Si-O bond breaking by H₃PO₄(aq) in SiO₂ modeled as a Si(OSiH₃)(OH)₂-OSiH₃ cluster, associative path, 1 extra explicit water, 1 M etchant; PBE0-D3(BJ)/SMD//B3LYP-D4 (remark: this method missed its lab check); Gibbs energy change ΔG for forming the prereaction complex from the separated reactants at 25 °C 9.9 kJ/mol; activation free energy from the separated reactants to the first transition state (Si–O bond formation) at 25 °C 47.5 kJ/mol; relative free energy ΔG of the adduct IM1 at 25 °C (separated reactants taken as zero) 39.6 kJ/mol; G(TS2) − G(separated reactants) for H transfer at 25 °C 76.0 kJ/mol; relative Gibbs energy of the adduct INT2 (25 °C, separated reactants as zero) 61.4 kJ/mol; G_rel of the 3rd TS (Si-O bond-breaking step, T = 25 °C, zero at isolated reactants) 63.2 kJ/mol